Calculated properties

When K₄Nb(CN)₈ (I4̄) is calculated with r²SCAN, the calculated E_g (direct) is 2.90 eV.